Computed values

## ScMnPt4 (No. 216)
PBEsol results
atomic volume: 16.7 Å³/atom

## LaIr2GaSi (No. 107)
LAK results
atomic volume: 18.8 Å³/atom

## La3CeCu2O8 (Amm2), at 2 GPa
BEEF-vdW results
atomic volume: 14.2 Å³/atom

## 3R-molybdenum(IV) selenide (No. 160), -1% [0001] uniaxial strain
HSE06+D3 results
atomic volume: 20.0 Å³/atom

## Ta4Ru2NiAl9 (No. 99)
PET-OMat-S (machine-learned potential) results
atomic volume: 15.4 Å³/atom

## LaYO2Te (I4mm), -2.4% biaxial strain in the (001) plane
r²SCAN+rVV10 results
atomic volume: 19.9 Å³/atom

## Sc2ZrPd (P4/mmm), -0.5% biaxial strain in the (001) plane
r2SCAN results
atomic volume: 20.7 Å³/atom

## ZnTiGa2 (P4/mmm)
r2SCAN results
atomic volume: 14.8 Å³/atom

## Ba2Mg4GaSn3 (No. 115)
PET-OMat-S (machine-learned potential) results
atomic volume: 29.1 Å³/atom

## Li3AuTe2 (No. 214)
r2SCAN results
atomic volume: 23.3 Å³/atom

## Mn4GaAl3 (Pmmm), spins alternating (010) planes
r2SCAN results
atomic volume: 14.2 Å³/atom

## MoAu2 (No. 63)
r2SCAN results
atomic volume: 16.7 Å³/atom